Calculated properties

Al$_{2}$CS (P3m1, #156) | DFT-LDA | lowest optical phonon frequency at Γ (imaginary shown as negative) 145.8 1/cm | average high-frequency dielectric constant 7.198 | mean long-wavelength refractive index 2.683 | n$_{e}$ − n$_{o}$ 0.203
Ca-Mg-Bi compound CaMg$_{2}$Bi$_{2}$ (P$\bar{3}$m1, #164), +0.5% uniaxial deformation along [1$\bar{1}$00] | DFT (PBEsol) | calculated minimum direct energy gap 0.478 eV
Ta2Nb3VN6 (P3m1), P3m1 order with 0% unlike pairs | PET-OMat-S (machine-learned potential) | V/N 10.7 Å³/atom
TiS (titanium sulfide) (P6$_{3}$/mmc, #194) | r2SCAN meta-GGA (remark: doubtful: it includes the strain energy of another functional's geometry) | ΔE relative to R$\bar{3}$m -75.54 meV per atom
CaMg2Sb2 (P-3m1), +0.75% biaxial strain in the (0001) plane | DFT (PBEsol) | energy relative to the unstrained structure 0.904 meV per atom | half-trace of the in-plane stress tensor (compression negative) 0.706 GPa
PtS (P42/mmc), +1% biaxial strain in the (001) plane | SevenNet-0 (machine-learned potential) | energy relative to the unstrained structure 1.159 meV per atom | half-trace of the in-plane stress tensor (compression negative) 0.984 GPa
HfZr$_{2}$TiO$_{8}$ (hafnium zirconium titanium oxide) (I$\bar{4}$2m, #121), -3% isotropic strain within the (110) plane | MACE-MPA-0 (machine-learned potential) | lowest optical phonon frequency at Γ (imaginary shown as negative) 43.67 1/cm
RuIr$_{3}$GeSi$_{3}$ (R3, #146) | r2SCAN meta-GGA | V/N 13.5 Å³/atom
LiGaI$_{4}$ (lithium gallium iodide), sheet | DFT-LDA | conduction band minimum below the vacuum level 5.44 eV
Cu2InAlO4 (C2/m), +1% biaxial strain in the (001) plane, other dimensions held | RPBE | calculated E$_{g}$ 0.59 eV
GaN (gallium nitride) (P6$_{3}$/mmc, #194) | PET-OMAD-S+D3(BJ) (machine-learned potential) | E$_{form}$ -0.15 eV per atom; vs observed: GaN (P63mc): formation enthalpy -160 kJ/mol
AlNbO$_{4}$ (aluminum niobium oxide) (P2$_{1}$/c, #14) | DFT (PBEsol) | lowest optical phonon frequency at Γ (imaginary shown as negative) -264.4 1/cm